Simulation summary

When a (101̄0)-oriented surface of AsCaLi (P6̄2m, No. 189) (12.4 Å film) is calculated with HSE06@PBE, the electron affinity is 1.9 eV.
When a (110)-oriented surface of Al₂N₅Sc₃ (I4/mmm, No. 139) (6.5 Å film) is calculated with optB88-vdW, the electron affinity is 2.6 eV.
When the (101) surface of NaGaTe2 (I4/mcm) (13.0 Å film) is calculated with PBEsol, the electron affinity is 4.1 eV.
We ran PBE on a (010)-oriented surface of m-hafnium oxide (7.8 Å film) (remark: doubtful: the cell's symmetry or starting geometry may have kept it from a lower structure) and found that its electron affinity is 2.0 eV. Experiment gives HfO2 (phase not stated) an electron affinity of 2.7 eV.